Calculations on a shorted capacitor of tetragonal (P4mm) PbZr0.5Ti0.5O3 (001) between Ni-ended NiAl(001) electrodes (16 cation planes thick, ending in (Zr,Ti)O2 below and PbO above, ordered alloy, CsCl-type NiAl strained to fit the film, abrupt single-domain model, polarized away from the top interface, at the interface that the polarization points away from) with r2SCAN+rVV10 (remark: not checked against measurements) yield an area-normalised count of contacts from film oxygen to electrode nickel of 6.3 per nm², a shortest O(film)–Ni(electrode) distance of 1.83 Å, a mean interfacial bond length between film O and electrode Ni of 1.85 Å, an area-normalised count of contacts from film lead to electrode nickel of 6.3 per nm², a shortest Pb(film)–Ni(electrode) distance of 2.54 Å and a mean interfacial bond length between film Pb and electrode Ni of 2.54 Å. Calculations on the reaction Si2H6(g) → SiH3* + SiH3* (dissociative adsorption; SiH3 goes to the In adatom and SiH3 to the In rest atom) at an adatom and the nearest rest atom (bare In and bare In) on 2×2 In adatom structure of clean InN(0001) (1.30 nm² surface cell) with r2SCAN+rVV10 (remark: not checked against measurements; its electronic state is in doubt; the surface has already gained unpaired spins) yield a ΔE$_{ads}$ before reaction (negative if bound) of -0.64 eV. With r2SCAN+rVV10, we obtain for a top Si atom (originally bonded to 4 O) carrying 2 CH3COO (the surface has 2 H on its O atoms) on amorphous SiO$_{2}$ bearing 1.4 free OH groups per nm² (1.45 nm² surface cell) (remark: a state may be metastable; another Si also takes a fifth neighbour, which the equation doesn't show; one patch of a glass that a learned potential made; the site is in a strained three-membered ring; the surface is metastable, as it has a lower form) a displacement of the Si atom away from the surface of 0.85 Å and a no. of Si-surface bonds left of 1. Calculations on an O atom (bonded to 2 Ga and 1 Zn; 3.03 Å from the defect) at an O vacancy with one H 2.3 Å away (charge -1; as H on metal; the missing O was bonded to 2 In and 1 Ga; the metals nearest to the vacant site are Ga at 1.4 Å, In at 1.8 Å, In at 2.2 Å, Ga at 3.3 Å and Zn at 3.5 Å) in amorphous InGaZnO4 (cooled at 3 K/ps) with r²SCAN (remark: not checked against measurements; a learned potential made the glass; metals trap two of the electrons, and in HSE06 such forms are almost never as stable as charge +1; without the cell's charged background, about 0.2 eV higher per unit of positive charge; with the core hole its sign may differ) yield an initial-state oxygen 1s core-electron binding energy minus its mean value in the film without defects of 0.22 eV and a defect-induced initial-state shift in the O 1s binding energy of the same atom of 0.05 eV. With r2SCAN+rVV10//rev-vdW-DF2, we obtain for the reaction Rh(CH2CHCHCH2)(Cp)* → Rh(CH2CHCCH2)(Cp)* + H* on Rh(111) precovered with 10.2 O per nm² (1.57 nm² cell) (remark: the same calculation in rev-vdW-DF2 missed its lab check on clean surfaces' barriers; any barrier to entering the layer is left out; the slab's lower magnetic state isn't used) an apparent activation energy relative to the gas-phase reactant of -0.76 eV. Calculations on a bilayer of GaSe-type GaInS2 (S-In-Ga-S from the bottom) on ZrS2 in AbC BaaB stacking (stacking notation starts at the bottom, capitals mark anions, common in-plane lattice imposed on the layers) with rev-vdW-DF2 with spin-orbit coupling (remark: not checked against measurements) yield a valence band edge E$_{v}$ relative to the upper vacuum level (at fractional position 0.24 along the line from Γ to K) of -6.227 eV, a proportion of the valence-band-edge state localised in layer 1 from the bottom of 32 %, a proportion of the valence-band-edge state localised in layer 2 from the bottom of 68 %, an E$_{C}$(M) − E$_{vac}$,top of -5.124 eV, a share of the CBM partial charge density in layer 1 from the bottom of 99 % and a share of the CBM partial charge density in layer 2 from the bottom of 1 %. With HSE06, we obtain for N on O's site next to a vacancy of Mg in MgO (space group Fm-3m) (charge +1, spin 1, about Cs symmetry, nucleus: O with 5 Mg at 2.00 to 2.07 Å, 2.97 Å from the atom with the most spin) an isotropic hyperfine parameter a for ¹⁷O of -2.06 MHz, a uniaxial hyperfine constant b of the oxygen-17 nucleus (A∥ = a + 2b) of -1.41 MHz, an e²qQ/h for ¹⁷O of 1.06 MHz, a quadrupolar asymmetry parameter η$_{Q}$ of 0.38, a spin density integrated over the atom's Voronoi cell of 0.013 electrons and a PAW-sphere s spin population of the atom of 0.001 electrons. With HSE06, we obtain for Rh replacing Ti ($\mathrm{Rh_{Ti}}$) in rutile titania (charge +1, spin 1, about Cs symmetry, nucleus: Rh with 6 O at 1.82 to 1.99 Å, part of the defect and with the most spin) (remark: transition-metal guests' couplings missed their lab check; the orbital term is left out, and may be large) a ¹⁰³Rh isotropic hyperfine coupling constant A$_{iso}$ of 37.6 MHz and an anisotropic ¹⁰³Rh hyperfine constant b (A∥ = a + 2b) of -10.3 MHz. With r²SCAN, we obtain for β-Ga2O3 (C2/m) with Se on 4.17% of the Ga sites (1.6×10²¹ cm⁻³) (periodic array of neutral dopants, site beside 4 O, at the undoped r2SCAN lattice, site symmetry m, no spin-orbit coupling) (remark: not checked against measurements; another form is close in energy, and other methods may prefer it) an electron–dopant scattering potential (rms matrix element × cell volume) for states 0.67 Å⁻¹ apart and 1.21 eV from the band edge of 62 eV Å³. With PBEsol ΔSCF on r2SCAN+rVV10 geometries, we obtain for a surface O atom (bonded to Si, and to W of the adsorbate; accepting 2 H bonds from N; 0.1 Å below the adsorbate-free surface's top heavy atom) beside intact adsorbed WF6 on β-Si3N4(0001) with 6.0 OH and 6.0 NH per nm² (coverage 0.67 per nm²) (remark: its lab check passed, but had no case like this; the surface is metastable, as it has a lower form; a bond of the surface opens) an O 1s BE (vs. E$_{vac}$ of the adsorbate-free surface, one-point calibration to experiment) of 537.16 eV. With r²SCAN, we obtain for Mg at the coincidence boundary between Ru (0001) and hexagonal wurtzite AlN (000$\bar{1}$) terminated by N (solute replacing the most compressed Ru atom, one per 0.76 nm², 4:3 surface-cell coincidence, 30° rotation, strain on AlN 0.5% and 0.5%) (remark: not checked against measurements; an idealized interface, with no sites tried inside the AlN) an impurity segregation energy with respect to the substitutional position in bulk Ru (negative = attractive) of 0.40 eV. Calculations on the reaction B-N + HCl → B-Cl + H-N of one molecule with one B-N bond in a-BN (sp²) (breaking one 1.51 Å bond picked to give a low-energy product, where the target B has 3 bonds to N and the outgoing N has 3 to B, the breaking one meeting the others at 105° and 135°) with r2SCAN+rVV10 (remark: this method missed its lab check on reaction energies; the glass is a bond-switching model; the molecule splits at another bond first) yield a ΔG$_{r}$ (T = 25 °C, p$_{i}$ = 1 bar for every gas) of -1.89 eV, a ΔG$_{r}$ (T = 400 °C, p$_{i}$ = 1 bar for every gas) of -1.28 eV and a ΔG$_{r}$ (T = 900 °C, p$_{i}$ = 1 bar for every gas) of -0.49 eV. Calculations on an K atom dissolved interstitially in amorphous Ru$_{80}$P$_{20}$ (inserted into the largest voids, then relaxed, average over sites) with PBEsol on r2SCAN geometries (remark: the same calculation in r2SCAN missed its lab check; a learned potential made the glass; a lower path may be missing; single hops understate the barrier to diffusion) yield an E$_{m}$ of the easiest single hop of 2.19 eV. With r2SCAN+rVV10, we obtain for the ligand transfer F* + TiCl4 → Cl* + TiFCl3, which hands Cl to a top Zr atom (originally bonded to 5 F and 3 O; already with 1 Cl in place of as many F) on F-terminated m-ZrO$_{2}$($\bar{1}$11) (18.0 F nm⁻²) (1.33 nm² surface cell) (remark: the ligand ends on another atom; the starting surface has a lower form; the surface is metastable, as it has a lower form) a final-state Cl-Zr distance between the intended bonding atoms of 4.26 Å. With r2SCAN+rVV10//rev-vdW-DF2, we obtain for CH$_{2}$CHCC(a) → CHCHCC(a) + H(a) on the Al-terminated (10$\bar{1}$1) face of Ni$_{2}$Al$_{3}$ (remark: not checked against measurements) a reaction energy E$_{rxn}$, non-interacting separate adsorbates of 0.30 eV. With r²SCAN, we obtain for a free-standing 0.94 nm diameter [100] nanowire of RhSi (space group Pnma) (28 atoms per repeat, as Rh14Si14) (remark: this method missed its lab check on elements' work functions; partly reconstructed from the ideal cut) a Φ of 4.66 eV.